Ga4Te3Se (P3m1, no. 156); MACE-MPA-0+D3(BJ) (machine-learned potential); shear modulus (Hill average): 19.32 GPa; Young's modulus (Hill average): 48.20 GPa; elastic constant C11: 73.72 GPa; elastic constant C12: 24.22 GPa; elastic constant C13: 14.28 GPa; elastic constant C33: 44.80 GPa